Interstitial H (charge 0; as H on metal; nearest metals Zn at 1.7 Å, Zn at 1.7 Å, Ga at 3.0 Å, Zn at 3.3 Å and In at 3.4 Å) in InGaZnO4 in a low-density amorphous state at 5.53 g/cm³ was studied in DFT-HSE06 (remark: not checked against measurements; a learned potential made the glass; the structure isn't a minimum in HSE06), where its ½[ε(q+1/q) − ε(q/q−1)], positive if this form is never stable, counting only the hydride at -1 equals 2.17 eV. Interstitial H (charge 0; as H on metal; nearest metals Zn at 1.6 Å, Zn at 1.7 Å, Zn at 2.8 Å, In at 2.9 Å and Zn at 3.4 Å) in amorphous In-Zn oxide (In:Zn = 1:3) was studied in DFT-HSE06 (remark: not checked against measurements; a learned potential made the glass; the structure isn't a minimum in HSE06), where its ½[ε(q+1/q) − ε(q/q−1)], positive if this form is never stable, counting only the hydride at -1 equals 2.18 eV. An O vacancy holding one H (charge 0; as H on metal; the missing O was bonded to 2 Ga and 1 Zn; nearest metals Ga at 1.6 Å, Ga at 1.9 Å, Zn at 2.3 Å, Ga at 3.0 Å and Ga at 3.3 Å) in amorphous Ga-Zn oxide (Ga:Zn = 5:1) was studied in DFT-HSE06 (remark: not checked against measurements; a learned potential made the glass), where its relative energy E_rel (zero at the mean of the two neighboring charge states, positive for a never-stable form) equals 0.92 eV. Interstitial H (charge 0; as a hydroxyl; nearest metals Ga at 2.4 Å, Zn at 2.5 Å, Ga at 2.6 Å, Zn at 2.7 Å and Zn at 2.8 Å) in amorphous Ga-Zn oxide (Ga:Zn = 1:2) was studied in DFT-HSE06 (remark: not checked against measurements; a learned potential made the glass), where its ½[ε(q+1/q) − ε(q/q−1)], positive if this form is never stable, counting only the hydride at -1 equals 1.03 eV.